ZrNi2Si3 in I4/mmm
functional: PBEsol
density of electronic states g(E) within roughly 0.4 eV on either side of the Fermi level: 0.377 states/eV per atom

rhombohedral Cr3Mo3Si2 in R-3, P = 7.5 GPa
functional: BLYP
density of electronic states g(E) within roughly 0.4 eV on either side of the Fermi level: 0.661 states/eV per atom